Calculated properties

DD-PBE0 on HSE06 geometries gives S on the O site in ordered Hf0.5Zr0.5O2 (space group No. 7) (polar orthorhombic phase, Hf and Zr in alternate (001) planes, charge -1, spin 1/2, on the O site with 1 Hf and 2 Zr at a mean 2.11 Å, about C1 symmetry, nucleus: Zr with 6 O at 2.10 to 2.38 Å and 1 S at 2.37 Å, with the most spin) (remark: not checked against measurements) a ⁹¹Zr quadrupole coupling constant CQ of -46.9 MHz.
r2SCAN on HSE06 geometries predicts that a complex of antisite Si on the Hf sublattice and H in an interstitial position in hafnon (HfSiO4) (charge 0, spin 1/2, about C1 symmetry, nucleus: O with 1 H at 0.98 Å, 1 Si at 1.64 Å and 1 Hf at 2.28 Å, 2.87 Å from the atom with the most spin) (remark: this charge is never the stable one) has an eQV_zz/h at the ¹⁷O nucleus of -6.29 MHz and an atomic spin population (Voronoi partitioning) of 0.027 electrons.
harmonic transition-state theory on RPBE//rev-vdW-DF2 gives the reaction HCOOH* → CHOH* + O* on Ru(10-15) precovered with 8.9 O per nm² (1.35 nm² cell) (remark: the layer rearranges into a higher form than its reference, and a lower one may exist; the barrier may be too high, as the path starts above the reactants' lowest state; the search may have missed a lower arrangement of the layer) a log10 of the reverse rate constant in s⁻¹ at 300 °C, per site at unit coverages of 9.1.
DFT-r2SCAN gives one impact of a neutral 25 eV Kr atom on Si(100)-(2×1), with one Br on each dimer atom (incident along the normal, aimed at a point 0.1 Å from the highest Si atom, on a line that passes 0.77 Å from Br 2.1 Å above the top and 0.10 Å from Si at the top, slab at 0 K) (remark: not checked against measurements; one trajectory, not a mean) an energy of the relaxed post-impact slab and all outgoing species at rest, relative to the initial slab plus the isolated projectile of 5.82 eV.